According to r²SCAN+rVV10, against HSE06's band edges, P_S in AgCuAl₂S₄ in I4̄ has a dopant acceptor ionization energy E_A − E_V of 1.36 eV and a trap depth of the deepest defect level, relative to the nearest band edge of 1.36 eV. At the r²SCAN, against HSE06's band edges level, Li_Zn in zinc monouranate in P2₁/c shows a dopant acceptor ionization energy E_A − E_V of 0.57 eV.